Simulation summary

## α-gallium mononitride, substitutional platinum on the gallium site (PtGa), charge +1, spin 1, about Cs symmetry, nucleus: Ga with 4 N at 1.93 to 1.96 Å, 3.22 Å from the atom with the most spin
r²SCAN on HSE06 geometries results
remark: the ground state is unsure
CQ(⁶⁹Ga): 9.42 MHz
site spin magnetisation (Voronoi-cell integration): 0.001 electrons

## monoclinic gallium sesquioxide, indium-beryllium pair (InGa–BeGa), charge +1, spin 1, on the Ga site with 4 O at a mean 1.84 Å and the Ga site with 6 O at a mean 2.00 Å, about C1 symmetry, nucleus: Ga with 6 O at 1.91 to 2.16 Å, 2.16 Å from the atom with the most spin
r²SCAN on HSE06 geometries results
CQ(⁶⁹Ga): 20.0 MHz
site spin magnetisation (Voronoi-cell integration): -0.007 electrons